## 4H-carborundum, Ta_Si defect, 4H polytype, charge 0, spin 1/2, on the quasi-cubic site of Si, about C1 symmetry, nucleus: Si with 4 C at 1.87 to 1.90 Å, 3.21 Å from the atom with the most spin
DFT-HSE06 results
remark: not fully relaxed; the isotropic part lacks core polarization
isotropic ²⁹Si hyperfine coupling a: -66.2 MHz
axial ²⁹Si hyperfine coupling b (A∥ = a + 2b): -2.74 MHz

## diamond cubic elemental silicon, (Bi_Si + S_Si) complex, charge 0, spin 1/2, about Cs symmetry, nucleus: Si with 4 Si at 2.34 to 2.36 Å, 5.82 Å from the atom with the most spin, mean of 2 alike
r²SCAN on HSE06 geometries results
remark: probably depends on the cell's size; the isotropic part lacks core polarization
isotropic ²⁹Si hyperfine coupling a: -18.5 MHz
axial ²⁹Si hyperfine coupling b (A∥ = a + 2b): -0.48 MHz